First-principles data

formula & space group & case & method & remark & ¹⁹F isotropic hyperfine interaction A_iso [MHz] & axial component b of the fluorine-19 hyperfine interaction (A∥ = a_iso + 2b) [MHz] \\
\hline
HZO (HfZrO4) & Pc & (Al(Hf)–F(O)) defect complex, polar orthorhombic phase, Hf and Zr in alternate (001) planes, charge +1, spin 1/2, on the O site with 2 Hf and 1 Zr at a mean 2.11 Å, about C1 symmetry, nucleus: F with 1 Hf at 2.08 Å and 1 Zr at 2.21 Å, part of the defect, 2.61 Å from the atom with the most spin & r2SCAN on HSE06 geometries & a lower, rearranged state exists; in a test radical the isotropic part was over 25% off the all-electron value & 1.38 & 13.7 \\